formula, symmetry, system, method, remark, result
WMoS3Se, C2/m, "sheet, 2 layers", LDA, -, calculated band gap Eg 1.22 eV
rhombohedral La2O6VZn(11-20) surface, R-3, 5.6 Å thin film, PBEsol+SOC, -, magnetization M 0.10 μB per atom
tetragonal AuIn3Ti4, P4/mmm, "Al replacing In (AlIn) (site 2 of 2), 1 in every 12 substituted", PET-MAD-S 1.6 (machine-learned potential), -, substitution energy E_sub -0.34 eV
WRu2Zn, P4/mmm, "(110) surface, 4.3 Å film", vdW-DF3-opt1, doubtful: it includes the strain energy of another functional's geometry, surface energy σ 2.54 J m⁻²
Ba2CuO3, Immm, -, BEEF-vdW, -, electronic DOS in a window of about ±0.4 eV centered on the Fermi energy 0.132 states/eV per atom
orthorhombic Au2InMg3, Pmc2_1, -, PET-MAD-S 1.6 (machine-learned potential), without LO-TO splitting, ω_max(Γ) 274 cm⁻¹
trigonal AgGa2Pd2Sc(11-20) surface, P-3m1, 8.8 Å thin film, GGA-PBEsol, -, electronic DOS in a window of about ±0.2 eV centered on the Fermi energy 0.485 states/eV per atom
orthorhombic Nb12Sb3Ta, Pmmm, "neutral Nb vacancy defect (VNb) (site 1 of 5), 32 atoms per supercell", r²SCAN, -, average outward relaxation of the first-neighbor shell around the defect -0.016 angstrom; largest displacement of a host atom 0.210 angstrom
rhombohedral AlBaPdSr, R3m, "neutral Al antisite on the Pd site (AlPd), 28 atoms per supercell", HSE, -, electronic DOS in a window of about ±0.4 eV centered on the Fermi energy 0.739 states/eV per atom
trigonal IrMg3Zn8, P3m1, -, r²SCAN, -, lattice parameter a 5.033 angstrom; lattice parameter c 8.175 angstrom
triclinic Al2Ga2SeTe5, P1, -, HSE, -, average distance d_avg from Se to the 2 nearest atoms 2.455 angstrom
U3Fe2PtGa3, P-6, -, r²SCAN, doubtful: the cell isn't fully relaxed, magnetization M 0.40 μB per atom
tetragonal Al4ScTi2, I4/mmm, "Zr replacing Ti (ZrTi), 1 in every 8 substituted", r²SCAN, -, electronic DOS in a window of about ±0.4 eV centered on the Fermi energy 0.820 states/eV per atom
VIrCoGa, F-43m, -, mBEEF, -, electronic DOS in a window of about ±0.4 eV centered on the Fermi energy 0.295 states/eV per atom; spin polarization near the Fermi level 86.55 %; maximum local spin moment 1.620 μ_B
tetragonal Co4CuTi5(101) surface, P4/mmm, 11.5 Å thin film, GGA-PBEsol, -, calculated band gap Eg 0.00 eV
zircon gadolinium orthovanadate(100) surface, -, 3.6 Å thin film, r²SCAN, -, maximum local spin moment 6.919 μ_B
Hf6PtBi, Pm-3, -, HSE, -, electronic DOS in a window of about ±0.4 eV centered on the Fermi energy 0.592 states/eV per atom
GdCu2Si2, I4/mmm, "(100) surface, 4.0 Å film", GGA-PBEsol, -, surface energy σ 1.74 J m⁻²
rhombohedral HgS3Te2Zn4(11-20) surface, R3m, 4.1 Å thin film, PBEsol+D3(BJ), -, calculated band gap Eg 2.58 eV
orthorhombic Ca2Ni(010) surface, Pnma, 9.9 Å thin film, r²SCAN, -, mean nearest-neighbor separation 2.632 angstrom; z_max − z_min of the slab's atomic positions 8.130 angstrom; shortest interatomic contact 2.254 angstrom
triclinic C2SeY2, P-1, "Zr replacing Y (ZrY), 1 in every 12 substituted", rev-vdW-DF2, -, electronic DOS in a window of about ±0.4 eV centered on the Fermi energy 0.297 states/eV per atom
trigonal Cs3FH2, P-3m1, "neutral native Cs interstitial (Cs_{i}), 24 atoms per supercell", HSE, -, calculated widest gap in the density of states around EF 3.606 eV; calculated highest occupied to lowest unoccupied eigenvalue gap 0.000 eV; total magnetic moment per cell 1 μ_B; maximum local spin moment 0.041 μ_B
Al2C3Ti5 MAX phase, -, "Sb replacing Ti (SbTi) (site 3 of 3), 1 in every 20 substituted", r²SCAN, -, lattice parameter a 3.070 angstrom; lattice parameter c 48.66 angstrom; mean dopant-site bond length (CN = 3) 2.299 angstrom; ΔV_atom/V_atom 0.738 %
SnGe8C, Cm, -, BLYP, doubtful: it includes the strain energy of another functional's geometry, formation energy 0.31 eV/atom